Computed values

β-Si3N4(10-10) with surface group densities of 4.5 nm⁻² for NH2 and 4.5 nm⁻² for NH, etch step (*N)3Si(NH2) + HCl(g) → (*N)2SiCl(NH2) + *NH (HCl breaking the Si-N back bond), cell area 1.32 nm² by r2SCAN+rVV10 (remark: the saddle covers only a later part of the step) → Si-Cl distance at the transition state (a bond that the reaction forms) 2.50 Å, N-H distance at the transition state (a bond that the reaction forms) 1.03 Å, scissile Cl–H bond length in the transition structure 2.06 Å, scissile Si–N bond length in the transition structure 2.17 Å
a-SiO2 with an areal fluorine density of 4.1×10¹⁴ cm⁻², etch step (*O)SiF3 + Cl2(g) → *OCl + SiClF3(g) (Cl2 breaking the last Si-O back bond; once the site has reacted with 1 HF), bonded neighbors of one Si in the initial state: F (1.56 Å), F (1.56 Å), F (1.57 Å), O (1.60 Å), lateral cell area 1.45 nm² by r2SCAN+rVV10 (remark: one patch of a glass that a learned potential made; one site of one small amorphous model; the surface is metastable, as it has a lower form) → interatomic Si-Cl distance in the activated complex (bond made by the reaction) 2.26 Å, interatomic O-Cl distance in the activated complex (bond made by the reaction) 2.03 Å, Cl···Cl separation in the transition state, a bond that is broken 2.83 Å, Si-O separation at the saddle point (bond broken in the reaction) 1.77 Å, lower bound on ν‡, the imaginary frequency at the saddle point 1004 cm⁻¹